crystal & case & method & remark & result \\
\hline
bare Au(111) & ordered monolayer of the phosphonic acid C7H9O3P (R-PO(OH)2 → RPO3H* + ½ H2, R = benzyl), 4.58 molecules per nm², 2 per cell & r2SCAN+rVV10 on rev-vdW-DF2 geometries & this kind of calculation missed its lab check; such changes were mostly too negative; without the herringbone reconstruction & work function change upon coating -0.10 eV \\
bare Ag(111) & ordered monolayer of the carboxylic acid C7HF5O2 (R-COOH → RCOO* + ½ H2, R = pentafluorophenyl), 3.47 molecules per nm², 2 per cell & BEEF-vdW on rev-vdW-DF2 geometries & this kind of calculation missed its lab check; such changes were mostly too negative & work function change upon coating 1.31 eV \\
clean TiC(100) surface & ordered monolayer of the thiol C12H26S (R-SH → RS* + ½ H2, R = dodecyl), 3.57 molecules per nm², 1 per cell & rev-vdW-DF2 & this kind of calculation missed its lab check; such changes were mostly too negative & work function change upon coating -1.80 eV \\
pristine ($\bar{1}$11) facet of monoclinic-phase ZrO$_{2}$ & ordered monolayer of the carboxylic acid C12H25NO2 (R-COOH → RCOO* + H*, R = 11-aminoundecyl, H* on a surface anion), 4.51 molecules per nm², 2 per cell & optB88-vdW on rev-vdW-DF2 geometries & this kind of calculation missed its lab check; such changes were mostly too negative & work function shift ΔΦ on coating (vacuum-level step, excluding band bending) -1.93 eV \\
unpassivated (010) face of β-Ga$_{2}$O$_{3}$ & ordered monolayer of the alcohol C4H10O (R-OH → RO* + H*, R = butyl, H* on a surface anion), 1.46 molecules per nm², 1 per cell & optB88-vdW on rev-vdW-DF2 geometries & this kind of calculation missed its lab check; such changes were mostly too negative; includes a rearrangement of the surface & work function shift ΔΦ on coating (vacuum-level step, excluding band bending) -0.17 eV \\
hydroxylated α-Al$_{2}$O$_{3}$(0001) slab with 15.3 bridging OH per nm² of surface & ordered monolayer of the aminosilane C15H33NSi (O-H* + R-SiMe2(NMe2) → O-SiMe2R* + HNMe2, R = undec-10-enyl), 2.56 molecules per nm², 2 per cell & BEEF-vdW on rev-vdW-DF2 geometries & this kind of calculation missed its lab check; such changes were mostly too negative & work function shift ΔΦ on coating (vacuum-level step, excluding band bending) 0.46 eV \\
bare Cu(111) & ordered monolayer of the phosphonic acid C10H6F17O3P (R-PO(OH)2 → RPO3H* + ½ H2, R = 1H,1H,2H,2H-perfluorodecyl), 2.6 molecules per nm², 1 per cell & optB88-vdW on rev-vdW-DF2 geometries & this kind of calculation missed its lab check; such changes were mostly too negative; noisy by about 0.05 eV & work function change upon coating -0.14 eV \\
clean ZrN(100) surface & ordered monolayer of the phosphonic acid C12H27O3P (R-PO(OH)2 → RPO3H* + ½ H2, R = dodecyl), 3.18 molecules per nm², 1 per cell & BEEF-vdW on rev-vdW-DF2 geometries & this kind of calculation missed its lab check; such changes were mostly too negative & work function change upon coating 0.25 eV \\
bare tetragonal SrTiO3(001), TiO2-ended & ordered monolayer of the thiol C18H38S (R-SH → RS* + H*, R = octadecyl, H* on a surface anion), 3.3 molecules per nm², 1 per cell & r2SCAN+rVV10 on rev-vdW-DF2 geometries & this kind of calculation missed its lab check; such changes were mostly too negative & work function shift ΔΦ on coating (vacuum-level step, excluding band bending) 0.32 eV \\
clean AlN(10$\bar{1}$0) surface & ordered monolayer of the carboxylic acid C5H10O2 (R-COOH → RCOO* + H*, R = butyl, H* on a surface anion), 2.59 molecules per nm², 2 per cell & optB88-vdW on rev-vdW-DF2 geometries & this kind of calculation missed its lab check; such changes were mostly too negative & work function shift ΔΦ on coating (vacuum-level step, excluding band bending) -1.61 eV \\
clean NiAl(110) surface & ordered monolayer of the carboxylic acid C12H22O2 (R-COOH → RCOO* + ½ H2, R = undec-10-enyl), 3.46 molecules per nm², 2 per cell & r2SCAN+rVV10 on rev-vdW-DF2 geometries & this kind of calculation missed its lab check; such changes were mostly too negative & work function change upon coating -1.50 eV \\
bare rutile TiO2(110) & ordered monolayer of the thiol C11H25NS (R-SH → RS* + H*, R = 11-aminoundecyl, H* on a surface anion), 2.61 molecules per nm², 1 per cell & optB88-vdW on rev-vdW-DF2 geometries & this kind of calculation missed its lab check; sensitive to the slab's thickness; such changes were mostly too negative & work function shift ΔΦ on coating (vacuum-level step, excluding band bending) -1.43 eV \\
clean GaN(10$\bar{1}$0) surface & ordered monolayer of the thiol C7H8S (R-SH → RS* + H*, R = benzyl, H* on a surface anion), 4.06 molecules per nm², 2 per cell & optB88-vdW on rev-vdW-DF2 geometries & this kind of calculation missed its lab check; such changes were mostly too negative & work function shift ΔΦ on coating (vacuum-level step, excluding band bending) -0.89 eV \\
hydroxylated rutile SnO2(110), with 4.7 terminal OH and 4.7 bridging OH per nm² & ordered monolayer of the silanetriol C6H8O3Si (O-H* + R-Si(OH)3 → O-Si(OH)2R* + H2O, R = phenyl), 4.66 molecules per nm², 2 per cell & r2SCAN+rVV10 on rev-vdW-DF2 geometries & this kind of calculation missed its lab check; sensitive to the slab's thickness; such changes were mostly too negative; the silanes aren't cross-linked; includes a rearrangement of the surface; may be far off, as the layer closes the slab's gap & work function shift ΔΦ on coating (vacuum-level step, excluding band bending) -0.19 eV \\
bare Ni(111) surface & ordered monolayer of the alcohol C10H5F17O (R-OH → RO* + ½ H2, R = 1H,1H,2H,2H-perfluorodecyl), 2.4 molecules per nm², 1 per cell & BEEF-vdW on rev-vdW-DF2 geometries & this kind of calculation missed its lab check; such changes were mostly too negative & work function change upon coating -0.63 eV \\
bare w-ZnO(10$\bar{1}$0) & ordered monolayer of the phosphonic acid C6H2F5O3P (R-PO(OH)2 → RPO3H* + H*, R = pentafluorophenyl, H* on a surface anion), 2.98 molecules per nm², 1 per cell & optB88-vdW on rev-vdW-DF2 geometries & this kind of calculation missed its lab check; such changes were mostly too negative & work function shift ΔΦ on coating (vacuum-level step, excluding band bending) 0.94 eV \\